* Sb2Se3 [Pnma], sheet, 1 layer: PBE+D3 electron affinity 4.34 eV [experiment: Sb2Se3 (Pnma): electron affinity 4.15 eV]